According to optB88-vdW//r2SCAN+rVV10, the reaction [CH3S]* + Hf(NMe2)4 → NMe2* + [CH3S]Hf(NMe2)3 (Hf(NMe2)4 = tetrakis(dimethylamido)hafnium) at a full inhibitor layer of methanethiol (bound by MeSH → CH3S* + ½ H2; 6.1 per nm²) on bare Cu(111) surface (supercell area of 1.48 nm²) (remark: not checked against measurements; a lower path may exist; an unconfirmed saddle) has a transition-state energy referenced to the reactants at infinite separation of 1.49 eV and an activation barrier from the adsorbed state of 2.37 eV. At the hybrid DFT (HSE06) level, O-site Br (Br_O) in sapphire (aluminium oxide) (μ_tot(q = +2) = 1 μB, μ_tot(q = +1) = 0 μB, q = +1 in a metastable atomic configuration) (remark: one charge is never the lowest (negative U); such barriers missed their lab check, and real ones can be far lower) shows a classical hole capture barrier at charge +1 from the configuration coordinate diagram of 0.00 eV and a Marcus barrier for hole capture in charge state +1 of 0.01 eV. At the HSE06 on r2SCAN+rVV10 geometries level, ZrO2:Sc,F (antipolar Pbca, Sc = 6.25% of cations, F = 3.12% of anions) (fully relaxed, single Zr30Sc2O62F2 SQS) (remark: not checked against measurements) shows a highest occupied energy level vs. that of the polar Pca2_1 polymorph, aligned on the anions of -0.11 eV and a ΔE_CBM vs polar Pca21 phase (anion alignment) of -0.16 eV. At the transition-state theory on HSE06-D3(BJ)//r2SCAN+rVV10 level, tetrakis(dimethylamido)hafnium adsorbed on a full inhibitor layer of tris(dimethylamino)(methyl)silane (bound by SiMe(NMe2)3 + H* → SiC5H15N2* + C2H7N; 1.4 per nm²), less one molecule per cell, on amorphous SiO2 with 4.1 OH per nm² (1.45 nm² cell, gas at 10 Pa) (remark: not checked against measurements; one patch of a glass that a learned potential made; the slab has a lower form; with estimated vibrations) shows a base-10 logarithm of the equilibrium fractional coverage of the intact adsorbate at 250 °C, without reactions of -3.3. According to r2SCAN + Landauer transport, the bcc Mo(110) / about 7 Å of melt-quenched MoO2 / hcp Ru(0001) junction (mean of 3 small samples, listed from the bottom up, matched at 14:15 surface cells, strained by up to 1.4%, each crystal's close-packed rows turned from the last one's by 11°) (remark: this method missed its lab check on sharp joins of pure metals; a learned potential made the glass; the film has reacted with the leads) has an area-normalized resistance of 10.7 fΩ m². According to RPBE-D3//r2SCAN+rVV10, Si(OEt)4 adsorbed on bare rutile TiO2(110) (coverage 0.87 per nm², intact) (remark: not checked against measurements; depends on the slab's thickness; at best metastable, as a reacted form is lower in r2SCAN+rVV10) has an adsorption energy, negative when adsorption is favourable of -1.92 eV. According to rev-vdW-DF2, hydrogen transfer from adsorbed Ta(NH3)F to the N-terminated ε-TaN(10-11) surface to form adsorbed Ta(NH2)F (remark: this method missed its lab check) has a transition-state energy relative to the adsorbed reactant of 0.54 eV. According to r2SCAN+rVV10, the reaction [C4H9S]* + Ru(EtCp)(NC4H4) → EtCp* + [C4H9S]Ru(NC4H4) (Ru(EtCp)(NC4H4) = (ethylcyclopentadienyl)(pyrrolyl)ruthenium) at a full inhibitor layer of butanethiol (bound by BuSH → C4H9S* + ½ H2; 5.7 per nm²) on bare Ru(0001) surface (supercell area of 1.57 nm²) (remark: not checked against measurements; a structure isn't fully relaxed; an inhibitor lifts off the surface, over an unknown barrier; from a constrained structure, not a true saddle; its electronic state is in doubt) has a transition-state energy referenced to the reactants at infinite separation of 5.42 eV and an activation barrier from the adsorbed state of 5.93 eV. At the HSE06 on r2SCAN geometries level, the metal atom (of those within 4 Å) whose 1s level changes most at interstitial H (charge +1) in amorphous In-Zn oxide (In:Zn = 1:1) (remark: such values missed their lab check, which had only other elements; a learned potential made the glass; most sites include a lasting rearrangement of the glass) shows a mean magnitude of the ¹¹⁵In quadrupolar coupling constant C_Q over 8 sites where that atom is In of 181 MHz, a minimum magnitude of the ¹¹⁵In quadrupolar coupling constant C_Q over 8 In sites of 57 MHz, a maximum magnitude of the ¹¹⁵In quadrupolar coupling constant C_Q over 8 In sites of 341 MHz, a SD (1σ) of abs(C_Q) for ¹¹⁵In over 8 In sites of 94 MHz, a mean abs(C_Q) of ¹¹⁵In bonded to 5 O (4 sites) of 252 MHz and a mean abs(C_Q) of ¹¹⁵In bonded to 6 O (4 sites) of 110 MHz. According to PBEsol on HSE06 geometries, a Zn substitutional neighboring a C substitutional (Zn_Si–C_Si) in diamond cubic elemental silicon in Fd-3m (charge 0, spin 1, about C3v symmetry, nucleus: Si with 4 Si at 2.36 Å, 5.95 Å from the atom with the most spin, mean of 6 alike) has a Voronoi spin population of the atom of 0.016 electrons. According to B2GP-PLYP-D3(BJ)//ωB97X-D3(BJ), the gas-phase dissociative electron attachment e⁻ + Mn(allyl)2 → Mn(allyl) + allyl⁻ (remark: not checked against measurements; a ground state's spin is unsure; spin-contaminated) has a thermodynamic threshold energy at 0 K of 1.73 eV. At the r2SCAN-D4//PBE0-D3(BJ) level, the gas-phase reaction Sn(tBu)(NMe2)3 + H2O → Sn(NMe2)3(OH) + isobutane (remark: not checked against measurements) shows a ΔH(298 K) of reaction of -58.2 kJ/mol. According to DFT (r2SCAN), an O atom (bonded to 1 In and 2 Ga; 3.46 Å from the defect) at interstitial H (charge +1; as a hydroxyl; nearest metals Zn at 2.4 Å, In at 2.5 Å, Zn at 2.8 Å, Zn at 2.9 Å and Ga at 3.2 Å) in low-density non-crystalline InGaZnO4 (mass density 4.75 g/cm³) (remark: such values missed their lab check; a learned potential made the glass; includes a lasting rearrangement of the glass) has a C_Q(¹⁷O) of 4.77 MHz and an asymmetry parameter η of the electric field gradient tensor of 0.58. According to DFT (PBEsol), the band of the antisymmetric N-H stretch of NH2 bonded to Si (the higher in wavenumber of 2 such; one mode per cell) on a-Si3N4 with NH2 and NH surface densities of 4.3 and 4.3 nm⁻² (simulation cell of 1.2 nm²) (remark: not checked against measurements; one small patch, and a learned potential made the glass; rough, from few k-points) has an in-plane IR intensity per cell (x + y) of 76 km/mol. At the r2SCAN-D4/SMD//B3LYP-D4 level, Si–C bond cleavage in the SiC or SiCO cluster model Si(OH)3-C(SiH3)3 by HF2⁻ in aqueous solution (3 extra explicit H2O, [etchant] = 1 M, associative pathway) (remark: this method missed its lab check) shows a Gibbs free energy of association of the separated reactants into the reactant complex at 25 °C of -3.6 kJ/mol, a ΔG_TS1 relative to the sum of the isolated reactants (Si–F bond making, T = 25 °C) of 53.7 kJ/mol, a Gibbs energy change from the separated reactants to the first intermediate (adduct) at 25 °C of 27.1 kJ/mol, a Gibbs energy of the second transition state relative to the separated reactants (Si-C breaks, 25 °C) of 69.9 kJ/mol, a ΔG of the second intermediate vs. separated reactants (bond broken, new group bound to the center, 25 °C) of 37.1 kJ/mol and a ΔG of the product complex vs. separated reactants (25 °C) of -87.8 kJ/mol. At the HISS level, Cu on Hf's site in monoclinic HfO2 in P21/c (net spin 1 μB at charge 0 and 2 μB at charge -1, in a metastable form at charge -1) (remark: the same atoms are lower as another defect; the host also self-traps holes; such values missed their lab check) shows a vertical optical emission energy, defect to valence band, charge -1 before capture of 0.26 eV and a vertical optical transition energy for hole ionization at q = 0 of 2.81 eV. At the r2SCAN+rVV10 level, AlEt3 adsorbed on bare Si0.5Ge0.5(100), with buckled dimers (p(2×2)) (coverage 0.82 per nm², intact) (remark: one random arrangement of the alloy; at best metastable, as a reacted form is lower in r2SCAN+rVV10) shows a q_ads (Bader, net) of 0.03 e and a change in vacuum level on adsorption of -0.02 eV. According to one-shot HSE06 on r2SCAN+rVV10 orbitals and geometries, a t-Hf0.5Zr0.5O2 (101) slab in vacuum (P42/nmc, 6 cation layers) (indexed on a 3.6 × 3.6 × 5.2 Å cell, Hf and Zr in alternate planes, bare, doped with 1 Sr for Hf and 1 O vacancy per 45 Å² cell, dopants in the middle layers) (remark: not checked against measurements; the doped film is only metastable) has an E_sol (from rock-salt SrO, releasing m-HfO2) of 1.153 eV per Sr. At the r2SCAN+rVV10 level, a 5-layer stack of MoS2 in AbA BcB CaC AbA BaB stacking (sites lettered from the bottom, anions in capitals) (remark: not checked against measurements) shows a vacuum-aligned CBM at K (top-side vacuum reference) of -4.551 eV, a layer-projected weight of the conduction band minimum (CBM) on layer 1 from the bottom of 100 %, a layer-projected weight of the conduction band minimum (CBM) on layer 2 from the bottom of 0.00 %, a layer-projected weight of the conduction band minimum (CBM) on layer 3 from the bottom of 0.00 %, a layer-projected weight of the conduction band minimum (CBM) on layer 4 from the bottom of 0.00 % and a layer-projected weight of the conduction band minimum (CBM) on layer 5 from the bottom of 0.00 %. According to G₀W₀@r2SCAN + r2SCAN+rVV10 relaxation energies, Al-site As (As_Al) in zinc-blende aluminium antimonide (remark: spin-orbit coupling matters here, and is left out; a charge may not be stable; not converged with the cell's size; not checked against measurements) has a (2+/+) level relative to the valence band maximum of 0.29 eV. At the ωB97M-V//ωB97X-D3(BJ) level, the SnOF + F⁺ dissociation channel of isolated SnOF2⁺ (remark: not checked against measurements) shows an energy of dissociation at 0 K of 10.32 eV. According to ωB97M-V without VV10//ωB97X-D3(BJ), gaseous TaCl4(OCH2CF3) (name: tetrachloro(2,2,2-trifluoroethoxo)tantalum) (remark: not checked against measurements) has a mean static electronic polarisability of 19.7 Å3. According to DFT (PBEsol), a single Mo adatom on two layers of pseudomorphic W on Ta(110) (remark: not checked against measurements; the added element's arrangement is assumed) has an adatom migration barrier for hopping in the most favorable direction of 0.850 eV. At the PBEsol + transition-state theory with r2SCAN vibrations level, the Mo vacancy (V_Mo) in Al8Mo3 in C2/m (lattice parameter β = 101 deg) (remark: the same calculation in r2SCAN missed its lab check on diffusion in compounds; a lower path may exist; the path runs obliquely to this direction) shows a log₁₀ of the defect's own diffusivity parallel to a (cm²/s, not multiplied by defect concentration) at 300 °C of -37.1. According to r2SCAN+rVV10, C2H4-adsorbed hydroxylated m-ZrO2 (-111) surface, 4.5 bridging OH groups/nm² (0.75 intact molecules per nm²) has a length of the shortest adsorbate-to-surface C-Zr bond of 3.00 Å, a largest adsorption-induced change in C-C bond length of 0.007 Å and a largest change in C-H bond length on adsorption of 0.003 Å. According to r2SCAN+rVV10, single Cd atom on unsupported 1H-phase WS2 monolayer with one W atom removed (adatom binding site, substrate supercell of 80 atoms) has a highest occupied eigenvalue aligned to the electrostatic vacuum potential on the atom's side of -5.50 eV and an absolute LUMO level on the vacuum scale, atom side of -5.19 eV. At the r2SCAN+rVV10 level, SiMe3Cl adsorbed on fluorinated β-Ga2O3(010), with 2.9 terminal F and 8.7 bridging F per nm² (coverage 0.73 per nm², reacted: split into SiC3H9 (on F) and Cl (on Ga), 1 Si-Cl bond opened) (remark: not checked against measurements; the surface is metastable, as it has a lower form; other products may be lower) shows an adsorption energy with surface reaction, referenced to the gas-phase molecule (exothermic negative) of -1.94 eV. At the hybrid DFT (HSE06) level, H_i near the a-Al2O3/a-InGaZn4O7 interface (within amorphous Al2O3, 4.0 Å off interface 1, attached to 1 O in charge state q = +1, to 2 Al in charge state q = -1, electron chemical potential at the VBM of a-InGaZn4O7, H2 molecules as reference) (remark: one site in one model; not checked against measurements) shows a defect formation energy in charge state +1 of -2.84 eV and a defect formation energy in charge state -1 of 4.67 eV. At the B3LYP-D4/C-PCM level, the aqueous oxidation of the Si-Si bond of SiH2-SiH2 in the ring SiH2(SiH2)3 (a cluster model of amorphous silicon) by peracetic acid (with 3 extra water molecules treated explicitly, 1 mol L⁻¹ etchant, oxidation via a multistep mechanism) (remark: this method missed its lab check) shows a free energy rise between the two structures that determine the ωB97M-V barrier (25 °C) of 89.3 kJ/mol. At the DFT-LDA level, ZrO2 in the tetragonal P42/nmc structure with La replacing 6.25% of the cations, charge-balanced by vacancies on 1.56% of the O sites (on a (111) polar-phase template at -1% epitaxial strain, in its own energetically favored orientation, one Zr30La2O63 quasirandom configuration) (remark: the same calculation in r2SCAN+rVV10 missed its lab check; functionals disagree widely) shows a mean static k value at fixed strain of 44.0, a static permittivity normal to the film at fixed strain, with its fourfold axis at about 55° to the film's normal of 49.3, a smallest principal value of εr^S (static) of 23.2, an intermediate principal clamped static permittivity ε^S of 42.7 and a greatest principal value of the static relative permittivity tensor at zero strain change of 66.3. According to ωB97X-D3(BJ), gaseous IrHF2⁻ (doublet, anion of: difluorohydridoiridium) has a Hirshfeld atomic charge of Ir of -0.14 e, a Hirshfeld atomic charge of H of -0.07 e, a per-atom F Hirshfeld charge of -0.39 e, an integrated spin density on the Ir atom (Hirshfeld partitioning) of 0.88, an integrated spin density on the H atom (Hirshfeld partitioning) of -0.01 and an unpaired spin population on each fluorine from Hirshfeld analysis of 0.06. According to r2SCAN on r2SCAN+rVV10 geometries, an O atom (bonded to C; one of 6 alike) of intact adsorbed dicobalt hexacarbonyl tert-butylacetylene on (2×2) phase of fcc-site O on Ir(111) at 1/4 ML coverage (surface concentration Γ = 0.98 nm⁻²) (remark: at best metastable, as a reacted form is lower) has a Q_Bader of O (ground state) of -1.14 e and a peak-to-peak variation of the initial-state oxygen 1s shift among like atoms of 0.43 eV.